DFT results

Y4GeBiSe2 (Imma, no. 74) by PBEsol -> V/N 25 Å3/atom
C12H14N4O2 (P21/c, no. 14), external pressure of 1.5 GPa by r²SCANh -> calculated minimum vertical band gap 4.105 eV
LaAgSb (P63/mmc) by BEEF-vdW -> V/N 28 Å3/atom
BeCu2F4 (I-42m) by optB88-vdW (remark: doubtful) -> directionally averaged hole effective mass (harmonic mean) 5.378 m_0
TiMo2SiN2 (P4mm) by RPA@r²SCAN -> heat of formation -0.2 eV atom⁻¹
V4MoIr5 (P4/mmm) by r2SCAN -> near-Fermi-level density of states (DOS, window half-width ≈ 0.2 eV) 0.960 states/eV per atom
Ga3Al2P4Sb (Imm2, no. 44), under biaxial strain of +4.5% in the (001) plane, other dimensions fixed by evGW0@PBEsol -> calculated electronic band gap 1.4 eV
RbSbSeTe (R3m, no. 160), same cell size and shape as KSbSeTe by LMBJ -> calculated minimum vertical band gap 1.726 eV
NaFeClBr3 (P1, no. 1) by PBEsol (remark: doubtful) -> average electron effective mass 8.11 m_0
Al3Se2S (P3m1, no. 156), external pressure of 3 GPa by PET-OMat-S+D3(BJ) (machine-learned potential) -> B0 56 GPa
Na2ZnSiSe4 (I-4, no. 82), external pressure of 6 GPa by PBEsol -> V/N 21 Å3/atom
Cr3C2 (Cmcm, no. 63), under biaxial strain of +3% in the (001) plane, other dimensions fixed by r2SCAN -> near-Fermi-level density of states (DOS, window half-width ≈ 0.2 eV) 0.754 states/eV per atom, energy difference ΔE with respect to the unstrained lattice 34.31 meV atom⁻¹, avg. in-plane stress (+ = tension) 19.39 GPa
Li10SiP2Se12 (P42mc, no. 105), +0.5% strain applied along the [100] axis by PBEsol -> average electron effective mass 0.43 m_0
Nb4Co3Ni3Cu2 (Pm, no. 6) by r2SCAN -> density 9.238 g/cc, ⟨dNN⟩ 2.477 angstrom, lattice parameter a 4.779 angstrom, b-axis lattice constant 7.675 angstrom, c lattice constant 4.803 angstrom, conventional unit-cell parameter β 119.7 deg
CaLaY2Te4 (Imma, no. 74), Imma configuration, 62% heteroatomic pairs by PBEsol -> V/N 30 Å3/atom
Hf4SnC3 (P63/mmc, no. 194) by LDA (VWN) -> near-Fermi-level density of states (DOS, window half-width ≈ 0.4 eV) 0.240 states/eV per atom